r²SCAN on r²SCAN+rVV10 geometries gives a surface O atom (bonded to H and Hf, and to Al of the adsorbate; 0.2 Å below the adsorbate-free surface's top heavy atom) beside the adsorbed product of the step O-H* + AlMe3 → O-AlMe2* + CH4 on ($\bar{1}$11) face of monoclinic-phase HfO$_{2}$ hydroxylated to 2.3 terminal and 2.3 bridging OH nm⁻² with 2.3 coadsorbed H$_{2}$O nm⁻² (coverage 0.76 per nm²) (remark: the product may have lower forms) a Bader charge of O (ground state) of -1.42 e and a Bader charge of O (with the core hole, counting its charge) of -0.88 e.